First-principles data

1. (0001) face of wurtzite-structure ZnO after hydroxylation, carrying 5.6 OH bridges per nm², surface Zn atom (bonded to 3 O, and to O of the adsorbate; 1.2 Å below the adsorbate-free surface's top heavy atom; one of 2 alike) beside intact adsorbed HCOOH, coverage 0.92 per nm²: HSE06 ΔSCF on r2SCAN+rVV10 geometries (remark: the slab has an unscreened polarization field; the slab's own field lowers the top's lines by roughly 0.2 eV against the substrate's; its calibration, in a metal, may not carry over; at best metastable, as a reacted form is lower; a bond of the surface opens) core-level Zn 2p3/2 binding energy (from the vacuum level of the adsorbate-free surface, calibrated to one measured line) 1024.33 eV